Computed values

compound & symmetry & system & functional & result \\
\hline
hexagonal YSeH & P-6m2, no. 187 & +2.4% uniaxial strain along [11-20], other dimensions held & PBEsol & mean distance to the closest neighbouring atom 2.434 Å; shortest Se–X distance (X in the first shell) 2.907 Å; largest Se–ligand distance in the first coordination shell 2.950 Å \\
zinc-blende aluminium phosphide & - & +2.25% shear strain between [001] and [110] & GFN1-xTB (tight binding) & E$_{strain}$ 1.638 meV/atom; shear stress 1.095 GPa \\